First-principles data

Compound, System, Method, Remark, Result
"TaN/o-ZrO2/TaN stack in short circuit ((001)-oriented Pca2_1 film, N-terminated (111) electrodes)", "8 cation planes thick, rock-salt TaN strained to fit the film, abrupt single-domain model, polarization counted from cubic fluorite, polarity named as it started, at the interface that the polarization points away from", r2SCAN+rVV10, "not checked against measurements; the film didn't stay uniform, so its phase and any polarization are only the starting ones; an electrode reconstructed; the film reconstructed here", "interfacial O–Ta contact density (O in the film, Ta in the electrode) 7.5 per nm²; smallest interatomic separation between film-side O and electrode-side Ta 1.91 Å; ⟨d⟩ of O(film)–Ta(electrode) contacts 1.96 Å; interfacial Zr–Ta contact density (Zr in the film, Ta in the electrode) 10.0 per nm²; smallest interatomic separation between film-side Zr and electrode-side Ta 3.21 Å; ⟨d⟩ of Zr(film)–Ta(electrode) contacts 3.69 Å"
a shorted capacitor of polar (Pca21) Hf0.5Zr0.5O2 (001) between Ta-ended TaN(111) electrodes, "8 cation planes thick, ordered alloy, rock-salt TaN strained to fit the film, abrupt single-domain model, polarization counted from cubic fluorite, at the interface that the polarization points away from", r2SCAN+rVV10, not checked against measurements; an electrode reconstructed, "interfacial O–Ta contact density (O in the film, Ta in the electrode) 22.7 per nm²; smallest interatomic separation between film-side O and electrode-side Ta 2.12 Å; ⟨d⟩ of O(film)–Ta(electrode) contacts 2.19 Å; interfacial Hf–Ta contact density (Hf in the film, Ta in the electrode) 12.6 per nm²; smallest interatomic separation between film-side Hf and electrode-side Ta 2.94 Å; ⟨d⟩ of Hf(film)–Ta(electrode) contacts 3.47 Å"